DFT results

Q: What does HSE give for HgGaF5 (Immm)?
A: The computed band gap is 4.0 eV.